First-principles data

| Formula | Symmetry | System | Method | ²⁷Al C$_{Q}$ [MHz] | N↑ − N↓ in the atom's Voronoi cell [electrons] |
|---|---|---|---|---|---|
| alpha-Al2O3 | R-3c | Cu on Al's site, charge -1, spin 1/2, about C1 symmetry, nucleus: Al with 6 O at 1.84 to 1.98 Å, 3.54 Å from the atom with the most spin | DD-PBE0 on HSE06 geometries | 2.43 | 0.002 |